Calculated properties

Compound, Symmetry, System, Theory, Remark, Result
HfZrO₄, "Pc, no. 7", "strontium replacing hafnium (Sr_{Hf}), polar orthorhombic phase, Hf and Zr in alternate (001) planes, charge 0, atom: O with 1 O at 1.49 Å, 1 Hf at 2.13 Å, 1 Zr at 2.19 Å and 1 Sr at 2.61 Å, 2.6 Å from the defect", DFT-r2SCAN, -, Bader charge of O (ground state) -0.74 e; change in the Bader charge of O (from the perfect crystal) 0.58 e
layer of atomic N on the Si-terminated tetragonal WSi2(112) surface, -, N coverage of 9.7 atoms/nm², BEEF-vdW on rescaled rev-vdW-DF2 geometries, "the same calculation in rev-vdW-DF2 missed its lab check on pure metals; the layer reconstructs the surface, and other reconstructions may be lower; metastable, as a structure with one of the layer's atoms under the surface lies lower", "mean adsorption energy per N atom (N taken from gaseous NH3 minus 3/2 H2, negative if exothermic) 0.16 eV"
hexagonal La₂O₃, "P3̄m1, no. 164", "strontium–fluorine complex (Sr_{La}–F_{O}), S = 1/2 center of charge +1 and roughly C1 symmetry, on the O site coordinated by 6 La at 2.73 Å on average", PBEsol on HSE06 geometries, "a lower, rearranged state exists", net spin on all the F atoms 0.00 electrons; net spin on all the La atoms -0.01 electrons; net spin on all the O atoms 1.01 electrons; net spin on all the Sr atoms 0.00 electrons
amorphous Ga₂O₃, -, "H atom (neighbours Ga at 1.55 Å (which has 4 O), Ga at 1.95 Å (3 O); nearest O at 2.54 and 2.55 Å) at an O vacancy holding one H (charge -1; as H on metal; the missing O was bonded to 3 Ga; nearest metals Ga at 1.5 Å, Ga at 1.8 Å, Ga at 2.2 Å, Ga at 3.3 Å and Ga at 3.4 Å)", DFT-r2SCAN, "such values missed their lab check, which had only other elements; a learned potential made the glass; metals trap two of the electrons", quadrupole coupling C_Q of ²H 0.084 MHz; field-gradient asymmetry η 0.20
bixbyite In₂O₃, -, "zinc–aluminum complex (Zn_{In}–Al_{In}), charge 0, spin 1/2, on the In site with 6 O at a mean 2.18 Å and the In site with 6 O at a mean 2.19 Å, about C1 symmetry, nucleus: Al with 6 O at 1.91 to 2.02 Å, part of the defect, 1.99 Å from the atom with the most spin", r2SCAN on HSE06 geometries, "a lower, rearranged state exists", quadrupole coupling eQVzz/h of ²⁷Al 4.25 MHz; net spin on the atom (in its Voronoi cell) -0.009 electrons
cubic Sc₂O₃, -, "nitrogen replacing oxygen (N_{O}), M_tot = 1 μ_B at q = +4, M_tot = 2 μ_B at q = +3, metastable state at q = +3", DFT-r2SCAN, "it has rearranged away from the named sites; one charge is never the lowest (negative U); a lower electronic state was found; such barriers missed their lab check, and real ones can be far lower", Marcus capture barrier (electron capture at charge +4) 0.15 eV; classical capture barrier from the configuration-coordinate curves (hole capture at charge +3) 0.56 eV; Marcus capture barrier (hole capture at charge +3) 0.54 eV
amorphous Ga-Zn oxide (Ga:Zn = 5:1), -, "O atom (bonded to 3 Ga; 2.81 Å from the defect) at interstitial H (charge -1; as a hydroxyl; nearest metals Ga at 2.4 Å, Zn at 2.5 Å, Zn at 2.5 Å, Ga at 2.6 Å and Ga at 2.7 Å)", DFT-r2SCAN, "not checked against measurements; a learned potential made the glass; metals trap two of the electrons; includes a lasting rearrangement of the glass; without the cell's charged background, about 0.2 eV higher per unit of positive charge; with the core hole its sign may differ", initial-state O 1s binding-energy shift (relative to its element's mean in the defect-free film) 0.31 eV; initial-state O 1s binding-energy shift (relative to the same atom without the defect) 0.44 eV
gas-phase reaction between CrO₂Cl₂ and NH₃ yielding the addition product Cr(NH₂O)(OH)Cl₂, -, -, ωB97M-V on a saddle from the learned potential OrbMol-v2, not checked against measurements; DFT didn't confirm this saddle, "transition-state electronic energy relative to the separated reactants (singlet path, step 2 of 2) 48.1 kJ/mol"
a free-standing (111) film of 5 cation layers cut from polar orthorhombic (Pca21) HfO2, -, "polar axis c, with 2 × (O replaced by 2 F) on each face per 45 Å² cell", one-shot HSE06 on r2SCAN+rVV10 orbitals and geometries, not checked against measurements; includes the effect of the field from its faces' net charge, "excess energy per surface area (mean of both faces, relative to the crystal and free HF and H2O at 0 K) -0.063 J/m²; energy relative to the bulk monoclinic (P21/c) phase and free HF and H2O at 0 K 54.2 meV per cation"
the gas-phase oxidative addition MoCp(CO)(NO) + HBr → MoHCpBr(CO)(NO), -, -, ωB97X-D3(BJ), the path may end in a higher isomer of the product, Hirshfeld charge on the Mo in the product 0.41 e
polar orthorhombic (Pca21) Hf0.5Zr0.5O2 with Ce on 12.5% of the cation sites, -, "(001) film at -2% biaxial strain, one quasi-random Hf14Zr14Ce4O64 cell, uniform polarization reversal through the tetragonal structure", DFT-PBEsol, the same calculation in r2SCAN+rVV10 missed its lab check; real films switch at far lower fields, intrinsic coercive field from the path's steepest slope (forward) 9.4 MV/cm; intrinsic coercive field from the path's steepest slope (backward) 8.4 MV/cm
alpha-Al₂O₃, "R3̄c, no. 167", "carbon replacing oxygen (C_{O}), M_tot = 1 μ_B at q = -1, M_tot = 0 μ_B at q = -2, metastable state at q = -1", DD-r2SCAN, such values missed their lab check, "relaxation energy (charge -1, from the geometry of charge -2) 1.48 eV; Huang Rhys factor (charge -1, from the geometry of charge -2) 22; effective phonon energy (charge -1, along the -1/-2 configuration coordinate) 59 meV; relaxation energy (charge -2, from the geometry of charge -1) 1.50 eV; Huang Rhys factor (charge -2, from the geometry of charge -1) 22; effective phonon energy (charge -2, along the -1/-2 configuration coordinate) 60 meV"